First-principles data

formula & symmetry & theory & formation energy per atom [eV per atom] & experiment \\
\hline
lanthanum nitride (LaN) & P6₃/mmc & optB88-vdW & -1.50 & LaN (Fm-3m): formation enthalpy -303 kJ/mol (298 K) \\